DFT results

We ran N12-SX on cubic SrCaAuAs (F-43m, cubic) and found that its computed energy band gap is 0.60 eV.